Crystal; Space group; Functional; Remark; MgPtZn–InPtZn mixing energy (Imma endmembers as reference) [meV per atom]
MgIn3Pt4Zn4; Pmm2, No. 25; PET-MAD-S 1.6 (machine-learned potential); doubtful: the cell and its end members may not have kept one structure; -15.12